Ni(100) deposited on ScB₁₂(100) / r2SCAN+rVV10 / work per unit area to separate the interface into two free surfaces 4.33 J/m2 / d_min (film–substrate) 2.02 Å / contact potential Vc 1.05 eV
Cr(110) deposited on ferroelectric orthorhombic HfO₂(110) / r2SCAN+rVV10 / d_min (film–substrate) 2.02 Å / interfacial dipole 2.17 eV
P63/mmc Sc2O2S(0001) on Fm-3m GeTe(100) / r2SCAN+rVV10 with HSE06 band edges / valence band discontinuity ΔEv (positive if higher in Sc₂O₂S) -1.59 eV / conduction band discontinuity ΔEc (positive if higher in Sc₂O₂S) 1.38 eV
V3Pt on 3C-SiC(001) / r2SCAN with HSE06 band edges (remark: this method failed its lab check) / barrier height ΦBn 0.43 eV / barrier height ΦBp 1.79 eV